Calculated properties

Q: What does GFN1-xTB (tight binding) give for trigonal ordered W₀.₇₅Mo₀.₂₅S₀.₇₅Se₁.₂₅ (P3m1) (under biaxial strain of -1% in the (0001) plane) (remark: doubtful: it relaxed to a cell whose proportions differ from the given one's by over 8%)?
A: The average volume per atom is 17.9 Å³ per atom.